Computed values

According to ωB97M-V/SMD//B3LYP-D4, the Si–O bond-breaking reaction of the SiO₂ model cluster Si(OH)₃-OSiH₃ with HF and AcOH in water (associative mechanism, 3 additional explicit waters, preformed etchant complex at 1 mol/L) (remark: this method missed its lab check; a structure keeps a stray imaginary mode) has an E_el(INT2, adduct) − E_el(separated reactants) of -54.9 kJ/mol. At the ωB97M-V/SMD//B3LYP-D4 level, the aqueous cleavage of the Si-Ge bond of Si(GeH3)2(OH)-GeH3 (a cluster model of SiGe) by HF2⁻ (3 further explicit waters, etchant at 1 mol/L, associative path) (remark: this method missed its lab check; a structure keeps a stray imaginary mode) shows a ΔE_el(separated reactants → IM2, bond broken and new group on the central atom) of -19.6 kJ/mol.